Relaxed structures from a DFT study of Mo(PF3)6 adsorbed on Mo(110) precovered with 1.7 PF3 per nm²

They can include metastable forms and reference structures, such as a clean host or a free molecule. Learned potentials proposed many of the starting structures, and made any amorphous part.

A slab (F9Mo100P3), relaxed in rev-vdW-DF2 with the first 50 atoms held:
112
Lattice="13.6343 0 0 -4.5448 12.8545 0 0 0 22.5" pbc="T T F"
Mo 0 0 6
Mo 2.727 0 6
Mo 5.454 0 6
Mo 8.181 0 6
Mo 10.907 0 6
Mo -0.909 2.571 6
Mo 1.818 2.571 6
Mo 4.545 2.571 6
Mo 7.272 2.571 6
Mo 9.998 2.571 6
Mo -1.818 5.142 6
Mo 0.909 5.142 6
Mo 3.636 5.142 6
Mo 6.363 5.142 6
Mo 9.089 5.142 6
Mo -2.727 7.713 6
Mo 0 7.713 6
Mo 2.727 7.713 6
Mo 5.454 7.713 6
Mo 8.181 7.713 6
Mo -3.636 10.284 6
Mo -0.909 10.284 6
Mo 1.818 10.284 6
Mo 4.545 10.284 6
Mo 7.272 10.284 6
Mo 0.909 1.286 8.226
Mo 3.636 1.286 8.226
Mo 6.363 1.286 8.226
Mo 9.089 1.286 8.226
Mo 11.816 1.286 8.226
Mo 0 3.856 8.226
Mo 2.727 3.856 8.226
Mo 5.454 3.856 8.226
Mo 8.181 3.856 8.226
Mo 10.907 3.856 8.226
Mo -0.909 6.427 8.226
Mo 1.818 6.427 8.226
Mo 4.545 6.427 8.226
Mo 7.272 6.427 8.226
Mo 9.999 6.427 8.226
Mo -1.818 8.998 8.226
Mo 0.909 8.998 8.226
Mo 3.636 8.998 8.226
Mo 6.363 8.998 8.226
Mo 9.089 8.998 8.226
Mo -2.727 11.569 8.226
Mo 0 11.569 8.226
Mo 2.727 11.569 8.226
Mo 5.454 11.569 8.226
Mo 8.181 11.569 8.226
Mo 8.191 0.015 10.449
Mo 7.256 2.562 10.447
Mo 3.627 5.121 10.431
Mo 9.101 5.157 10.434
Mo 5.463 7.726 10.444
Mo 1.813 10.263 10.433
Mo 0 0.001 10.46
Mo 2.727 0.004 10.459
Mo -0.909 2.57 10.459
Mo 1.818 2.574 10.461
Mo 4.549 2.57 10.463
Mo 9.992 2.573 10.467
Mo -1.816 5.14 10.46
Mo 0.907 5.148 10.461
Mo 6.362 5.139 10.473
Mo -2.727 7.712 10.464
Mo -0.001 7.714 10.46
Mo 2.742 7.707 10.469
Mo 8.181 7.713 10.456
Mo -0.914 10.289 10.462
Mo 4.531 10.287 10.473
Mo 7.268 10.281 10.461
Mo 9.997 10.284 10.462
Mo 6.364 12.847 10.459
Mo 0.919 12.851 10.472
Mo 0.902 1.285 12.606
Mo 3.618 1.28 12.58
Mo 6.346 1.31 12.614
Mo 9.12 1.278 12.584
Mo 11.83 1.287 12.594
Mo -0.007 3.861 12.597
Mo 2.725 3.857 12.588
Mo 5.437 3.87 12.615
Mo 8.187 3.865 12.648
Mo 10.922 3.852 12.605
Mo -0.913 6.426 12.599
Mo 1.798 6.423 12.589
Mo 7.285 6.442 12.6
Mo 10.008 6.426 12.591
Mo -1.823 9.009 12.597
Mo 0.913 8.991 12.574
Mo 3.622 9.012 12.639
Mo 6.378 9.005 12.578
Mo 9.098 9.002 12.589
Mo -2.736 11.572 12.606
Mo -0.03 11.566 12.592
Mo 5.471 11.572 12.603
Mo 8.188 11.575 12.605
Mo 4.563 6.43 12.653
Mo 2.74 11.567 12.653
P 4.35 6.998 14.912
P 2.375 12.171 14.879
P 7.984 3.946 14.995
F 6.42 0.848 15.182
F 3.83 8.502 15.276
F 6.539 3.881 15.676
F 8.516 5.195 15.822
F 1.284 11.481 15.808
F 8.65 2.826 15.907
F 3.35 6.254 15.897
F 5.59 7.038 15.904
F 3.54 12.193 15.957

A slab (F9Mo100P3), relaxed in rev-vdW-DF2 with the first 50 atoms held:
112
Lattice="13.6343 0 0 -4.5448 12.8545 0 0 0 22.5" pbc="T T F"
Mo 0 0 6
Mo 2.727 0 6
Mo 5.454 0 6
Mo 8.181 0 6
Mo 10.907 0 6
Mo -0.909 2.571 6
Mo 1.818 2.571 6
Mo 4.545 2.571 6
Mo 7.272 2.571 6
Mo 9.998 2.571 6
Mo -1.818 5.142 6
Mo 0.909 5.142 6
Mo 3.636 5.142 6
Mo 6.363 5.142 6
Mo 9.089 5.142 6
Mo -2.727 7.713 6
Mo 0 7.713 6
Mo 2.727 7.713 6
Mo 5.454 7.713 6
Mo 8.181 7.713 6
Mo -3.636 10.284 6
Mo -0.909 10.284 6
Mo 1.818 10.284 6
Mo 4.545 10.284 6
Mo 7.272 10.284 6
Mo 0.909 1.286 8.226
Mo 3.636 1.286 8.226
Mo 6.363 1.286 8.226
Mo 9.089 1.286 8.226
Mo 11.816 1.286 8.226
Mo 0 3.856 8.226
Mo 2.727 3.856 8.226
Mo 5.454 3.856 8.226
Mo 8.181 3.856 8.226
Mo 10.907 3.856 8.226
Mo -0.909 6.427 8.226
Mo 1.818 6.427 8.226
Mo 4.545 6.427 8.226
Mo 7.272 6.427 8.226
Mo 9.999 6.427 8.226
Mo -1.818 8.998 8.226
Mo 0.909 8.998 8.226
Mo 3.636 8.998 8.226
Mo 6.363 8.998 8.226
Mo 9.089 8.998 8.226
Mo -2.727 11.569 8.226
Mo 0 11.569 8.226
Mo 2.727 11.569 8.226
Mo 5.454 11.569 8.226
Mo 8.181 11.569 8.226
Mo 1.822 2.588 10.446
Mo 4.537 2.553 10.445
Mo 9.991 2.558 10.44
Mo -1.803 5.156 10.432
Mo 6.374 5.156 10.433
Mo 9.076 12.84 10.433
Mo 2.722 0.007 10.468
Mo 5.459 0.001 10.464
Mo 8.182 0.003 10.461
Mo 10.908 0 10.461
Mo -0.91 2.571 10.472
Mo 7.264 2.58 10.47
Mo 0.91 5.141 10.46
Mo 3.641 5.135 10.467
Mo 9.099 5.134 10.466
Mo -0.002 7.712 10.463
Mo 2.725 7.711 10.461
Mo 5.449 7.716 10.461
Mo 8.178 7.711 10.463
Mo 10.902 7.713 10.462
Mo -3.632 10.281 10.461
Mo -0.907 10.284 10.46
Mo 1.818 10.283 10.461
Mo 4.545 10.286 10.462
Mo 7.273 10.284 10.465
Mo 0.902 1.29 12.649
Mo 3.649 1.274 12.592
Mo 6.371 1.269 12.604
Mo 9.085 1.279 12.58
Mo 11.816 1.271 12.609
Mo -0.004 3.869 12.61
Mo 2.714 3.867 12.591
Mo 8.172 3.859 12.614
Mo -0.912 6.429 12.59
Mo 1.82 6.436 12.587
Mo 4.535 6.444 12.599
Mo 7.273 6.426 12.583
Mo 9.993 6.435 12.593
Mo -1.821 9.001 12.598
Mo 0.911 9.002 12.605
Mo 3.634 8.999 12.607
Mo 6.353 8.999 12.597
Mo 9.094 8.999 12.599
Mo -2.717 11.555 12.598
Mo 0.003 11.559 12.591
Mo 2.727 11.559 12.605
Mo 5.454 11.562 12.591
Mo 8.183 11.566 12.59
Mo 10.907 3.847 12.656
Mo 5.457 3.859 12.656
P 1.112 1.374 14.995
P 10.685 3.708 14.997
P 5.311 3.839 15.011
F 2.541 1.177 15.682
F 9.24 3.798 15.675
F 3.895 3.991 15.731
F 11.148 2.398 15.779
F 5.784 2.561 15.832
F 0.725 2.697 15.791
F 0.324 0.356 15.924
F 6.079 4.92 15.884
F 11.398 4.757 15.951

A slab (F9Mo100P3), relaxed in rev-vdW-DF2 with the first 50 atoms held:
112
Lattice="13.6343 0 0 -4.5448 12.8545 0 0 0 22.5" pbc="T T F"
Mo 0 0 6
Mo 2.727 0 6
Mo 5.454 0 6
Mo 8.181 0 6
Mo 10.907 0 6
Mo -0.909 2.571 6
Mo 1.818 2.571 6
Mo 4.545 2.571 6
Mo 7.272 2.571 6
Mo 9.998 2.571 6
Mo -1.818 5.142 6
Mo 0.909 5.142 6
Mo 3.636 5.142 6
Mo 6.363 5.142 6
Mo 9.089 5.142 6
Mo -2.727 7.713 6
Mo 0 7.713 6
Mo 2.727 7.713 6
Mo 5.454 7.713 6
Mo 8.181 7.713 6
Mo -3.636 10.284 6
Mo -0.909 10.284 6
Mo 1.818 10.284 6
Mo 4.545 10.284 6
Mo 7.272 10.284 6
Mo 0.909 1.286 8.226
Mo 3.636 1.286 8.226
Mo 6.363 1.286 8.226
Mo 9.089 1.286 8.226
Mo 11.816 1.286 8.226
Mo 0 3.856 8.226
Mo 2.727 3.856 8.226
Mo 5.454 3.856 8.226
Mo 8.181 3.856 8.226
Mo 10.907 3.856 8.226
Mo -0.909 6.427 8.226
Mo 1.818 6.427 8.226
Mo 4.545 6.427 8.226
Mo 7.272 6.427 8.226
Mo 9.999 6.427 8.226
Mo -1.818 8.998 8.226
Mo 0.909 8.998 8.226
Mo 3.636 8.998 8.226
Mo 6.363 8.998 8.226
Mo 9.089 8.998 8.226
Mo -2.727 11.569 8.226
Mo 0 11.569 8.226
Mo 2.727 11.569 8.226
Mo 5.454 11.569 8.226
Mo 8.181 11.569 8.226
Mo 5.462 0.02 10.43
Mo 1.834 2.58 10.447
Mo 0.899 5.126 10.449
Mo 2.732 7.733 10.433
Mo -0.918 10.27 10.444
Mo 9.079 12.84 10.434
Mo 2.728 0.003 10.473
Mo 10.905 0.002 10.46
Mo -0.902 2.569 10.467
Mo 4.54 2.572 10.463
Mo 7.272 2.568 10.461
Mo 9.998 2.571 10.459
Mo -1.819 5.149 10.458
Mo 3.626 5.145 10.473
Mo 6.362 5.138 10.459
Mo 9.09 5.141 10.46
Mo -2.724 7.715 10.461
Mo 0.013 7.71 10.473
Mo 5.459 7.707 10.462
Mo 8.182 7.712 10.462
Mo -3.636 10.284 10.456
Mo 1.803 10.289 10.469
Mo 4.545 10.282 10.46
Mo 7.271 10.284 10.464
Mo 3.638 12.848 10.461
Mo 0.902 1.276 12.648
Mo 3.652 1.271 12.615
Mo 6.364 1.285 12.587
Mo 9.096 1.281 12.597
Mo 11.802 1.29 12.604
Mo 2.744 3.831 12.615
Mo -0.03 3.864 12.584
Mo 5.472 3.862 12.58
Mo 8.188 3.857 12.606
Mo 10.894 3.855 12.594
Mo -0.926 6.424 12.603
Mo 4.575 6.43 12.592
Mo 7.281 6.424 12.606
Mo 9.992 6.421 12.605
Mo -1.834 8.991 12.578
Mo 0.923 8.985 12.639
Mo 3.632 9.006 12.574
Mo 6.367 8.987 12.597
Mo 9.081 8.995 12.589
Mo -2.741 11.555 12.6
Mo 2.746 11.573 12.589
Mo 5.458 11.57 12.599
Mo 8.171 11.57 12.591
Mo 1.805 6.429 12.653
Mo -0.018 11.566 12.653
P 2.179 5.823 14.877
P 0.19 10.995 14.911
P 1.086 1.201 14.998
F 2.671 4.287 15.175
F 0.714 9.492 15.274
F 2.524 1.258 15.69
F 3.283 6.503 15.799
F -4.009 12.814 15.823
F 0.42 2.33 15.899
F -1.053 10.949 15.9
F 1.184 11.741 15.9
F 1.023 5.809 15.963

A slab (F9Mo100P3), relaxed in rev-vdW-DF2 with the first 50 atoms held:
112
Lattice="13.6343 0 0 -4.5448 12.8545 0 0 0 22.5" pbc="T T F"
Mo 0 0 6
Mo 2.727 0 6
Mo 5.454 0 6
Mo 8.181 0 6
Mo 10.907 0 6
Mo -0.909 2.571 6
Mo 1.818 2.571 6
Mo 4.545 2.571 6
Mo 7.272 2.571 6
Mo 9.998 2.571 6
Mo -1.818 5.142 6
Mo 0.909 5.142 6
Mo 3.636 5.142 6
Mo 6.363 5.142 6
Mo 9.089 5.142 6
Mo -2.727 7.713 6
Mo 0 7.713 6
Mo 2.727 7.713 6
Mo 5.454 7.713 6
Mo 8.181 7.713 6
Mo -3.636 10.284 6
Mo -0.909 10.284 6
Mo 1.818 10.284 6
Mo 4.545 10.284 6
Mo 7.272 10.284 6
Mo 0.909 1.286 8.226
Mo 3.636 1.286 8.226
Mo 6.363 1.286 8.226
Mo 9.089 1.286 8.226
Mo 11.816 1.286 8.226
Mo 0 3.856 8.226
Mo 2.727 3.856 8.226
Mo 5.454 3.856 8.226
Mo 8.181 3.856 8.226
Mo 10.907 3.856 8.226
Mo -0.909 6.427 8.226
Mo 1.818 6.427 8.226
Mo 4.545 6.427 8.226
Mo 7.272 6.427 8.226
Mo 9.999 6.427 8.226
Mo -1.818 8.998 8.226
Mo 0.909 8.998 8.226
Mo 3.636 8.998 8.226
Mo 6.363 8.998 8.226
Mo 9.089 8.998 8.226
Mo -2.727 11.569 8.226
Mo 0 11.569 8.226
Mo 2.727 11.569 8.226
Mo 5.454 11.569 8.226
Mo 8.181 11.569 8.226
Mo 1.821 2.593 10.435
Mo 4.532 2.551 10.437
Mo 9.985 2.557 10.435
Mo -1.806 5.152 10.44
Mo 6.372 5.155 10.442
Mo 9.081 12.841 10.442
Mo 2.718 0.005 10.475
Mo 8.183 0.002 10.459
Mo 10.909 0.001 10.456
Mo -0.91 2.572 10.471
Mo 7.263 2.582 10.472
Mo 0.911 5.141 10.461
Mo 3.64 5.136 10.468
Mo 9.099 5.13 10.473
Mo 0 7.711 10.459
Mo 2.725 7.71 10.461
Mo 5.449 7.715 10.458
Mo 8.18 7.714 10.465
Mo 10.902 7.71 10.463
Mo -3.629 10.282 10.468
Mo -0.911 10.285 10.463
Mo 1.821 10.282 10.459
Mo 4.545 10.286 10.46
Mo 7.272 10.285 10.462
Mo 0.917 12.853 10.461
Mo 0.883 1.283 12.643
Mo 3.648 1.293 12.578
Mo 6.374 1.261 12.588
Mo 9.089 1.283 12.58
Mo 11.808 1.272 12.603
Mo 0.02 3.861 12.621
Mo 2.716 3.865 12.598
Mo 8.199 3.853 12.628
Mo -0.908 6.439 12.58
Mo 1.824 6.434 12.59
Mo 4.538 6.449 12.61
Mo 7.264 6.444 12.575
Mo 9.993 6.439 12.599
Mo -1.814 8.994 12.6
Mo 0.914 9 12.603
Mo 3.635 8.998 12.607
Mo 6.354 9.004 12.597
Mo 9.096 8.996 12.597
Mo -2.701 11.538 12.632
Mo 0.015 11.565 12.583
Mo 2.733 11.552 12.608
Mo 5.45 11.562 12.592
Mo 8.166 11.563 12.577
Mo 5.442 3.871 12.653
Mo 10.923 3.864 12.656
P 1.193 0.736 14.895
P 6.08 3.688 14.895
P 11.28 3.864 14.983
F 7.66 3.852 15.265
F -2.916 12.061 15.259
F -0.863 3.933 15.57
F 5.87 2.361 15.749
F 2.31 1.424 15.796
F 10.788 2.655 15.886
F 10.695 5.028 15.895
F 0.024 0.806 15.966
F 5.57 4.7 16.007

A slab (F27Mo101P9), relaxed in rev-vdW-DF2 with the first 50 atoms held:
137
Lattice="13.6343 0 0 -4.5448 12.8545 0 0 0 27.5" pbc="T T F"
Mo 0 0 6
Mo 2.727 0 6
Mo 5.454 0 6
Mo 8.181 0 6
Mo 10.907 0 6
Mo -0.909 2.571 6
Mo 1.818 2.571 6
Mo 4.545 2.571 6
Mo 7.272 2.571 6
Mo 9.998 2.571 6
Mo -1.818 5.142 6
Mo 0.909 5.142 6
Mo 3.636 5.142 6
Mo 6.363 5.142 6
Mo 9.089 5.142 6
Mo -2.727 7.713 6
Mo 0 7.713 6
Mo 2.727 7.713 6
Mo 5.454 7.713 6
Mo 8.181 7.713 6
Mo -3.636 10.284 6
Mo -0.909 10.284 6
Mo 1.818 10.284 6
Mo 4.545 10.284 6
Mo 7.272 10.284 6
Mo 0.909 1.286 8.226
Mo 3.636 1.286 8.226
Mo 6.363 1.286 8.226
Mo 9.089 1.286 8.226
Mo 11.816 1.286 8.226
Mo 0 3.856 8.226
Mo 2.727 3.856 8.226
Mo 5.454 3.856 8.226
Mo 8.181 3.856 8.226
Mo 10.907 3.856 8.226
Mo -0.909 6.427 8.226
Mo 1.818 6.427 8.226
Mo 4.545 6.427 8.226
Mo 7.272 6.427 8.226
Mo 9.999 6.427 8.226
Mo -1.818 8.998 8.226
Mo 0.909 8.998 8.226
Mo 3.636 8.998 8.226
Mo 6.363 8.998 8.226
Mo 9.089 8.998 8.226
Mo -2.727 11.569 8.226
Mo 0 11.569 8.226
Mo 2.727 11.569 8.226
Mo 5.454 11.569 8.226
Mo 8.181 11.569 8.226
Mo 8.193 0.016 10.441
Mo 3.625 5.123 10.448
Mo 9.097 5.153 10.43
Mo 5.461 7.723 10.432
Mo 1.81 10.272 10.439
Mo 0.002 0.004 10.463
Mo 2.729 0.004 10.466
Mo 5.464 -0.001 10.471
Mo -0.904 2.571 10.459
Mo 1.818 2.571 10.467
Mo 4.542 2.566 10.462
Mo 7.258 2.558 10.453
Mo 9.995 2.575 10.464
Mo 0.911 5.145 10.467
Mo 6.364 5.144 10.47
Mo 11.815 5.14 10.46
Mo -2.726 7.713 10.463
Mo -0.002 7.716 10.458
Mo 2.738 7.709 10.462
Mo 8.179 7.711 10.459
Mo -3.636 10.286 10.464
Mo -0.911 10.288 10.463
Mo 4.536 10.287 10.467
Mo 7.272 10.284 10.46
Mo 6.366 12.848 10.456
Mo 0.888 1.282 12.612
Mo 3.639 1.277 12.572
Mo 6.37 1.294 12.622
Mo 9.121 1.256 12.591
Mo 11.82 1.281 12.581
Mo 10.912 3.847 12.599
Mo -0.016 3.867 12.587
Mo 2.723 3.866 12.627
Mo 5.467 3.882 12.593
Mo -0.921 6.424 12.6
Mo 1.785 6.447 12.592
Mo 7.279 6.43 12.599
Mo 9.985 6.412 12.59
Mo -1.833 8.991 12.6
Mo 0.902 8.988 12.576
Mo 3.642 8.981 12.605
Mo 6.356 8.977 12.587
Mo 9.091 8.998 12.59
Mo -2.738 11.553 12.59
Mo -0.022 11.554 12.599
Mo 5.464 11.557 12.602
Mo 8.173 11.558 12.605
Mo 8.15 3.812 12.675
Mo 4.51 6.378 12.685
Mo 2.721 11.533 12.655
P 7.785 2.968 14.809
P 3.818 5.731 14.802
P 2.297 11.289 14.955
F 6.551 1.89 15.089
F 3.153 4.21 15.057
F 1.148 1.244 15.412
F 3.532 1.262 15.402
F 8.863 2.067 15.591
F 2.628 6.458 15.606
F 2.343 9.846 15.642
F 0.875 11.704 15.59
F -2.199 12.09 15.817
F 3.18 12.031 16.046
F 7.426 3.878 16.066
F 4.789 5.626 16.06
P 2.35 0.728 16.339
F 0.746 3.743 16.812
F 4.955 3.155 17.577
F 8.878 11.944 17.804
F 5.626 0.899 17.918
F 12.551 1.29 18.03
P 1.486 3.415 18.163
F 2.467 4.644 18.194
F -1.241 10.802 18.175
P 4.573 1.928 18.476
P 0.085 0.409 18.624
Mo 2.301 1.229 18.612
F 0.391 3.989 19.148
P -1.489 11.927 19.246
F 5.346 2.348 19.785
F -0.123 11.795 20.024
F 8.472 12.842 19.969
F -2.382 11.09 20.243
P 2.238 1.831 20.913
F 2.805 3.243 21.327
F 0.857 1.92 21.663
F 3.014 0.963 21.977

A slab (F27Mo101P9), relaxed in rev-vdW-DF2 with the first 50 atoms held:
137
Lattice="13.6343 0 0 -4.5448 12.8545 0 0 0 27.5" pbc="T T F"
Mo 0 0 6
Mo 2.727 0 6
Mo 5.454 0 6
Mo 8.181 0 6
Mo 10.907 0 6
Mo -0.909 2.571 6
Mo 1.818 2.571 6
Mo 4.545 2.571 6
Mo 7.272 2.571 6
Mo 9.998 2.571 6
Mo -1.818 5.142 6
Mo 0.909 5.142 6
Mo 3.636 5.142 6
Mo 6.363 5.142 6
Mo 9.089 5.142 6
Mo -2.727 7.713 6
Mo 0 7.713 6
Mo 2.727 7.713 6
Mo 5.454 7.713 6
Mo 8.181 7.713 6
Mo -3.636 10.284 6
Mo -0.909 10.284 6
Mo 1.818 10.284 6
Mo 4.545 10.284 6
Mo 7.272 10.284 6
Mo 0.909 1.286 8.226
Mo 3.636 1.286 8.226
Mo 6.363 1.286 8.226
Mo 9.089 1.286 8.226
Mo 11.816 1.286 8.226
Mo 0 3.856 8.226
Mo 2.727 3.856 8.226
Mo 5.454 3.856 8.226
Mo 8.181 3.856 8.226
Mo 10.907 3.856 8.226
Mo -0.909 6.427 8.226
Mo 1.818 6.427 8.226
Mo 4.545 6.427 8.226
Mo 7.272 6.427 8.226
Mo 9.999 6.427 8.226
Mo -1.818 8.998 8.226
Mo 0.909 8.998 8.226
Mo 3.636 8.998 8.226
Mo 6.363 8.998 8.226
Mo 9.089 8.998 8.226
Mo -2.727 11.569 8.226
Mo 0 11.569 8.226
Mo 2.727 11.569 8.226
Mo 5.454 11.569 8.226
Mo 8.181 11.569 8.226
Mo 8.195 0.013 10.445
Mo 3.628 5.126 10.434
Mo 9.098 5.162 10.433
Mo 5.463 7.726 10.441
Mo 1.809 10.27 10.434
Mo 2.727 0.002 10.461
Mo -0.908 2.569 10.459
Mo 1.818 2.572 10.462
Mo 4.545 2.571 10.456
Mo 7.259 2.56 10.45
Mo 9.987 2.574 10.474
Mo -1.813 5.137 10.463
Mo 0.908 5.145 10.462
Mo 6.363 5.146 10.472
Mo -2.723 7.711 10.464
Mo 0.003 7.715 10.465
Mo 2.739 7.706 10.466
Mo 8.179 7.712 10.457
Mo -0.913 10.285 10.462
Mo 4.535 10.29 10.468
Mo 7.269 10.283 10.459
Mo 9.997 10.284 10.461
Mo 0.917 12.852 10.467
Mo 6.36 12.853 10.466
Mo 9.089 12.853 10.462
Mo 0.909 1.286 12.605
Mo 3.626 1.282 12.588
Mo 6.335 1.296 12.586
Mo 9.107 1.263 12.617
Mo 11.834 1.29 12.584
Mo 0.004 3.859 12.6
Mo 2.725 3.86 12.592
Mo 5.441 3.852 12.61
Mo 8.162 3.868 12.647
Mo 10.935 3.857 12.593
Mo -0.905 6.418 12.598
Mo 1.812 6.43 12.598
Mo 7.279 6.431 12.61
Mo 9.997 6.429 12.586
Mo -1.817 9.004 12.598
Mo 0.91 8.995 12.585
Mo 3.631 9 12.61
Mo 6.364 9.002 12.583
Mo 9.096 9 12.572
Mo -2.724 11.573 12.606
Mo -0.016 11.575 12.597
Mo 5.468 11.557 12.595
Mo 8.188 11.572 12.609
Mo 4.549 6.43 12.667
Mo 2.716 11.554 12.659
P 8.477 3.282 14.884
P 4.693 6.556 15.015
P 2.638 11.515 15.016
F 8.982 1.758 15.21
F 9.55 3.986 15.831
F 6.105 6.44 15.759
F 9.095 7.261 15.767
F 4.221 7.872 15.787
F 1.826 10.384 15.79
F 8.117 11.481 15.786
F 2.042 12.75 15.829
F 7.296 3.263 15.946
F 3.924 5.518 15.941
F -1.803 9.177 15.868
F -2.622 11.415 15.912
F 3.98 11.386 15.866
F 6.95 9.407 15.955
P -2.412 10.205 16.914
P 7.784 10.382 16.88
F 10.85 6.621 17.237
P 9.48 7.4 17.297
F -1.05 10.694 17.534
F 6.566 11.131 17.547
F 8.584 6.232 17.856
Mo 9.45 9.537 18.328
F 0.208 0.095 18.431
F 6.398 8.162 18.987
P -4.048 11.678 19.322
P 7.652 8.804 19.696
F -1.14 8.956 19.872
F -2.656 12.141 19.907
P -2.694 8.726 19.982
F 10.97 7.181 20.297
F 6.886 9.817 20.624
F 8.694 12.071 20.557
F 7.902 7.671 20.764
F -2.887 9.244 21.461

A slab (F27Mo101P9), relaxed in rev-vdW-DF2 with the first 50 atoms held:
137
Lattice="13.6343 0 0 -4.5448 12.8545 0 0 0 27.5" pbc="T T F"
Mo 0 0 6
Mo 2.727 0 6
Mo 5.454 0 6
Mo 8.181 0 6
Mo 10.907 0 6
Mo -0.909 2.571 6
Mo 1.818 2.571 6
Mo 4.545 2.571 6
Mo 7.272 2.571 6
Mo 9.998 2.571 6
Mo -1.818 5.142 6
Mo 0.909 5.142 6
Mo 3.636 5.142 6
Mo 6.363 5.142 6
Mo 9.089 5.142 6
Mo -2.727 7.713 6
Mo 0 7.713 6
Mo 2.727 7.713 6
Mo 5.454 7.713 6
Mo 8.181 7.713 6
Mo -3.636 10.284 6
Mo -0.909 10.284 6
Mo 1.818 10.284 6
Mo 4.545 10.284 6
Mo 7.272 10.284 6
Mo 0.909 1.286 8.226
Mo 3.636 1.286 8.226
Mo 6.363 1.286 8.226
Mo 9.089 1.286 8.226
Mo 11.816 1.286 8.226
Mo 0 3.856 8.226
Mo 2.727 3.856 8.226
Mo 5.454 3.856 8.226
Mo 8.181 3.856 8.226
Mo 10.907 3.856 8.226
Mo -0.909 6.427 8.226
Mo 1.818 6.427 8.226
Mo 4.545 6.427 8.226
Mo 7.272 6.427 8.226
Mo 9.999 6.427 8.226
Mo -1.818 8.998 8.226
Mo 0.909 8.998 8.226
Mo 3.636 8.998 8.226
Mo 6.363 8.998 8.226
Mo 9.089 8.998 8.226
Mo -2.727 11.569 8.226
Mo 0 11.569 8.226
Mo 2.727 11.569 8.226
Mo 5.454 11.569 8.226
Mo 8.181 11.569 8.226
Mo 8.189 0.012 10.444
Mo 4.535 2.561 10.445
Mo 6.383 5.153 10.438
Mo 1.808 10.269 10.436
Mo 7.278 10.304 10.434
Mo 0.005 0 10.465
Mo 2.731 0 10.462
Mo 10.907 -0.001 10.465
Mo 1.814 2.576 10.467
Mo 7.265 2.578 10.467
Mo 9.996 2.568 10.457
Mo 12.722 2.568 10.461
Mo -1.818 5.143 10.454
Mo 0.911 5.14 10.463
Mo 3.644 5.136 10.473
Mo 9.085 5.141 10.46
Mo -2.727 7.711 10.457
Mo 0 7.715 10.461
Mo 2.727 7.712 10.453
Mo 5.441 7.699 10.451
Mo 8.169 7.718 10.473
Mo -3.631 10.278 10.462
Mo -0.909 10.287 10.46
Mo 4.544 10.289 10.477
Mo 0.922 12.849 10.462
Mo 0.908 1.286 12.59
Mo 3.635 1.26 12.574
Mo 6.358 1.274 12.613
Mo 9.084 1.289 12.584
Mo 11.823 1.288 12.592
Mo 8.197 3.848 12.608
Mo -0.017 3.857 12.604
Mo 2.684 3.866 12.63
Mo 10.917 3.865 12.582
Mo -0.908 6.424 12.602
Mo 1.806 6.433 12.58
Mo 4.524 6.431 12.576
Mo 7.295 6.394 12.618
Mo 10.018 6.434 12.581
Mo -1.817 8.999 12.6
Mo 0.897 9.003 12.591
Mo 3.623 8.982 12.603
Mo 6.344 9 12.649
Mo 9.116 9.001 12.593
Mo -2.724 11.56 12.598
Mo -0.006 11.562 12.607
Mo 5.469 11.568 12.619
Mo 8.181 11.568 12.586
Mo 5.45 3.823 12.653
Mo 2.718 11.569 12.67
P 4.737 3.704 14.871
P 6.679 8.358 14.868
P 3.109 11.369 14.979
F 7.195 6.818 15.139
F 3.138 3.905 15.198
F 4.596 11.54 15.57
F 9.07 1.644 15.697
F 4.86 2.368 15.733
F 8.416 3.934 15.728
F 11.947 1.417 15.778
F 7.757 9.027 15.83
F 2.772 10.028 15.77
F 5.509 8.287 15.939
F 5.227 4.695 16.015
F 2.419 12.36 16.018
F -0.533 3.488 16.068
F 11.153 5.74 16.073
P 8.85 2.803 16.76
P 12.249 2.468 16.925
F 7.408 2.387 17.223
P 10.665 5.461 17.55
F 9.338 6.311 17.497
F -0.174 1.694 17.582
F -2.06 6.521 18.283
F 6.317 12.67 18.314
Mo 10.53 3.233 18.355
P 10.227 1.013 19.122
F 8.755 0.454 19.217
F -0.095 4.438 19.427
F 7.406 4.001 19.625
P 12.251 3.678 19.929
P 8.944 3.968 19.955
F 9.073 5.431 20.532
F 10.71 0.59 20.561
F -0.661 2.486 20.66
F 11.955 4.569 21.196
F 8.858 3.202 21.333
